Calculated properties

cesium magnesium tin silicide Cs₄Mg₂SnSi (space group Amm2) by PBEsol+D3 → formation energy from the elements -0.09 eV per atom